DFT results

| Formula | Space group | System | Functional | Result |
|---|---|---|---|---|
| AlCu2Ti3 | #123 | neutral H at an interstitial site, 24-atom supercell | HSE06 hybrid DFT | N(E) within ~0.4 eV of E_F 0.709 states/eV per atom |
| CuCo4Nb | #216 | neutral Co on the Cu site, 24-atom supercell | r2SCAN meta-GGA | N(E) within ~0.4 eV of E_F 0.994 states/eV per atom; electron spin polarization in an energy window around E_F -50.53 %; net spin magnetic moment per cell 23.91 μ_B; largest atomic spin magnetic moment 1.782 μ_B |
| In2AgAu6Sb | #8 | substitutional Sn on the In site (10-fold site), 1 out of 6 | r2SCAN meta-GGA | N(E) within ~0.4 eV of E_F 0.287 states/eV per atom |
| AuNi3C | #221 | substitutional Cu on the Au site, 1 out of 8 | r2SCAN meta-GGA | N(E) within ~0.4 eV of E_F 0.773 states/eV per atom; electron spin polarization in an energy window around E_F -10.47 %; largest atomic spin magnetic moment 0.206 μ_B |
| ZnRhZrMg | #216 | - | OFR2 | N(E) within ~0.4 eV of E_F 0.638 states/eV per atom |
| Pd5PtLa8 | #82 | neutral Pd vacancy (site 1 of 2), 28-atom supercell | r2SCAN meta-GGA | N(E) within ~0.4 eV of E_F 0.962 states/eV per atom |
| Mg14GaSn | P-6m2 | - | r²SCAN+rVV10 | N(E) within ~0.4 eV of E_F 0.392 states/eV per atom |
| ZnCuAgY3Mg3 | #143 | substitutional In on the Zn site, 1 out of 6 | BEEF-vdW | N(E) within ~0.4 eV of E_F 0.845 states/eV per atom |
| Pd3PtSb | #12 | substitutional Au on the Pd site (next to 6 Pd, 1 Pt and 5 Sb), 1 out of 18 | r2SCAN meta-GGA | N(E) within ~0.4 eV of E_F 0.585 states/eV per atom |
| Al5N4As | #8 | substitutional Sn on the Al site (next to 4 N), 1 out of 15 | r2SCAN meta-GGA | N(E) within ~0.4 eV of E_F 0.074 states/eV per atom |
| Pd2SrGeP | #107 | - | vdW-DF-cx | N(E) within ~0.4 eV of E_F 0.492 states/eV per atom |
| TiKCs2F6 | #225 | neutral Cu at an interstitial site, 30-atom supercell | r2SCAN meta-GGA | N(E) within ~0.4 eV of E_F 0.149 states/eV per atom; electron spin polarization in an energy window around E_F 92.37 %; net spin magnetic moment per cell 2 μ_B; largest atomic spin magnetic moment 0.809 μ_B |
| RhCoMgCa2 | #15 | - | HSE06 hybrid DFT | N(E) within ~0.4 eV of E_F 0.392 states/eV per atom; electron spin polarization in an energy window around E_F -2.15 %; largest atomic spin magnetic moment 2.019 μ_B |
| Bi2Cs3 | #15 | - | LAK | N(E) within ~0.4 eV of E_F 0.883 states/eV per atom |
| HfTi3C2 | P63/mmc | neutral Ti-on-Hf antisite, 48-atom cell | r2SCAN meta-GGA | N(E) within ~0.4 eV of E_F 0.593 states/eV per atom |
| WMoS3 | #6 | - | GFN1-xTB (tight binding) | N(E) within ~0.4 eV of E_F 0.355 states/eV per atom; Mo2S3–W2S3 mixing energy (P21/m endmembers as reference) -30.23 meV per atom |